Simulation summary

Compound  Case  Functional  Remark  Result
chlorine substituting for oxygen in amorphous indium gallium oxide with In:Ga = 2:1  at an O site originally bonded to Ga at 1.85 Å, Ga at 1.87 Å, In at 2.30 Å, Fermi level at the conduction band minimum, against ½Cl2 and ½O2  HSE06 (relaxed in HSE06)  a learned potential made the glass; not checked against measurements; one site in one model; may include the glass's own relaxation; includes a lasting rearrangement of the glass; the glass itself moved as HSE06 relaxed it  formation energy (charge -1) 3.07 eV
3-atom Mg cluster on bare Ti-terminated TiN(111)  lowest form found, unreacted with the surface  r2SCAN+rVV10  this method missed its lab check; the slab's magnetism may be an artefact; a cluster changed between flat and heaped in this method; the heaped form may be barely stable, or a saddle  binding energy per atom against isolated adatoms (positive if bound) 0.06 eV; energy per atom relative to the bulk metal -0.43 eV; binding energy per atom against free atoms (positive if bound) 2.25 eV
elementary step cyclo[C(CH₂CH₃)(SiI₃)CHCHCHCH]* → C5H4Et* + SiI₃* on CsCl-type RuSi(110) (Ru/Si termination)  -  optB88-vdW//rev-vdW-DF2  not checked against measurements  reaction energy (each species adsorbed separately) -1.73 eV
amorphous InGaZnO4 of low density (4.75 g/cm³)  O atom (neighbours In at 2.04 Å (which has 4 O), In at 2.13 Å (5 O), In at 2.18 Å (6 O); 3.41 Å from the defect) at an O vacancy (charge +1; the missing O was bonded to 3 In; nearest metals In at 2.1 Å, In at 2.3 Å, In at 2.5 Å, Ga at 3.2 Å and Zn at 3.6 Å)  r2SCAN meta-GGA  not checked against measurements; a learned potential made the glass; it may ionize in a larger cell; this form is never the stable one in HSE06  isotropic ¹⁷O hyperfine coupling -53.7 MHz; principal ¹⁷O hyperfine value (smallest in size) -49.5 MHz; principal ¹⁷O hyperfine value (middle in size) -49.8 MHz; principal ¹⁷O hyperfine value (largest in size) -61.8 MHz